DFT results

| crystal | symmetry | case | experiment | functional | theoretical band gap [eV] |
|---|---|---|---|---|---|
| H4Hg2N2BrCl | Pmm2 | +1.2% biaxial strain in the (001) plane | - | DD-r2SCANH | 4.40 |
| PdInSn | P4mm | at 4 GPa | - | r²SCAN | 0.00 |
| MnAu3Ga | P2_1/m | - | - | HISS | 0.00 |
| Na2Ba2UO2S4 | P-1 | +3.6% uniaxial strain along [001], other dimensions held | - | DD-r2SCANH | 3.31 |
| Na2O | Fd-3m | +1% biaxial strain in the (111) plane | - | r²SCAN | 1.43 |
| Pb3Hg2S4Te | Imm2 | on the lattice of Cd3Hg2S4Te | - | r²SCAN | 0.61 |
| Ga2Al2BP5 | R3m | - | - | HSE | 1.74 |
| tetragonal CaTiO3 | I4/mcm | +1.5% uniaxial strain along [110] | unstrained CaTiO3 (Pnma): band gap 3.5 eV (approximate value) | HSE | 3.78 |